Simulation summary

Task: estimate the r²SCAN+rVV10 result for ordered In₀.₅Ga₀.₅Te [P6₃mc].
Answer: shear modulus 15 GPa and elastic modulus (E) 37 GPa

Q: What does r2SCAN give for the (211) surface of In4AlAs5 [C2]?
A: The surface formation energy is 0.62 J/m2.